Computed values

compound & case & theory & remark & result \\
\hline
dissociation of adsorbed HBr into adsorbed Br and H on the Al-terminated (110) surface of D0₂₃-type ZrAl3 & - & rev-vdW-DF2 & not checked against measurements & ΔE of reaction with adsorbates at infinite separation -1.91 eV \\
a-InZnO (In:Zn = 1:5) & Zn atom (bonded to 4 O; 3.45 Å from the defect) at interstitial H (charge +1; as a hydroxyl; nearest metals Zn at 2.3 Å, Zn at 2.4 Å, Zn at 2.6 Å, Zn at 2.7 Å and Zn at 2.8 Å) & r²SCAN & not checked against measurements; a learned potential made the glass; includes a lasting rearrangement of the glass; without the cell's charged background, about 0.2 eV higher per unit of positive charge; with the core hole its sign may differ & ΔE_B(Zn 1s, initial state) with respect to the pristine-film Zn average -0.02 eV; initial-state zinc 1s core-electron binding energy minus that of the same atom without the defect 0.05 eV \\
hydroxylated monoclinic HfO2(-111), with 2.3 terminal OH and 2.3 bridging OH per nm² & reaction O-H* + NbCl5 → O-NbCl4* + HCl (first ligand exchange), simulation cell of area 1.31 nm² & rev-vdW-DF2//r²SCAN+rVV10 & not checked against measurements; other bonds change too & pre-desorption reaction energy E_rxn (vs. separated reactants) -1.98 eV \\
the gas-phase abstraction Cu(iPr-amd) + O → Cu(CH3CH(CH3)NC(CH3)NC(CH3)CH3) + OH & iPr-amd: N,N'-diisopropylacetamidinate & r²SCAN-D4//ωB97X-D3(BJ) & the same calculation in ωB97M-V missed its lab check on activation energies; the saddle lies below the separated products & TS enthalpy relative to isolated reactants (triplet surface, T = 298 K) -257.6 kJ/mol \\